- CdZn5Te6 [Pmm2]: PBEsol volume 28.9 Å³ per atom